Computed values

rev-vdW-DF2 predicts that Pd_6 on clean Si(100)-p(2×2) with buckled dimers (lowest-energy geometry found, no chemical reaction with the support) (remark: the same calculation in r2SCAN+rVV10 missed its lab check; an atom lies within the surface; a larger cell may hold a lower, longer shape; rests on an intact structure that is metastable against reacting with the surface; the flat form isn't level) has an energy per atom relative to the bulk metal of -0.11 eV, a mean adsorption energy per atom relative to free atoms (positive = exothermic) of 4.13 eV, a ΔE of fission into supported clusters of size 4 and 2 of 0.58 eV and a ΔE of fission into supported clusters of size 3 and 3 of 0.66 eV.
r²SCAN+rVV10 predicts that Al_3 on ML 1T-SnS₂ (lowest-energy geometry found, no chemical reaction with the support) (remark: this method missed its lab check; rests on an intact structure that is metastable against reacting with the surface) has an energy per atom relative to the bulk metal of 0.97 eV and a mean adsorption energy per atom relative to free atoms (positive = exothermic) of 2.77 eV.
DFT-PBEsol predicts that a 3-atom Rh cluster on hydroxylated monoclinic HfO2(-111), with 2.3 terminal OH and 2.3 bridging OH per nm² (lowest form found, unreacted with the surface) (remark: the same calculation in r2SCAN+rVV10 missed its lab check; rests on an intact structure that is metastable against reacting with the surface) has an energy per atom relative to the bulk metal of 2.90 eV and a mean adsorption energy per atom relative to free atoms (positive = exothermic) of 3.78 eV.